{"formula": "Ga2Al2P3As", "sg": "R3m", "case": "(11-20) surface plane, 3.9 Å film", "xc": "DFT-PBE", "γ_surf [J/m²]": 0.59}